Simulation summary

crystal; space group; theory; result
Li6AlTa24Se49; #12; r2SCAN+D4; formation energy from the elements -0.97 eV atom⁻¹
HfZr3N; #31; r2SCAN; magnetization M 0.00 μB/atom
Nb2TeSe3I4; #2; r2SCAN+rVV10; "volumetric mass density 5.68 g/cc; cohesive energy (E_coh) 3.62 eV atom⁻¹"
nickel(II) stannate; #148; r2SCAN+U+rVV10; "G 84 GPa; modulus of elasticity 220 GPa"